First-principles data

HSE06 gives Cs3Ag2AuCl6 (C2/m) (remark: without LO-TO splitting) a highest phonon wavenumber at q = 0 (without LO–TO splitting) of 338 1/cm.